First-principles data

With HSE06, we obtain for Cu2MgSnTe4 in I-42m, no. 121 a calculated minimum direct band gap of 0.89 eV and a calculated band gap including spin-orbit coupling of 0.67 eV.
With HSE06, we obtain for HgCd2Te3 in Cc, no. 9 a calculated minimum direct band gap of 1.01 eV and a calculated band gap including spin-orbit coupling of 0.71 eV.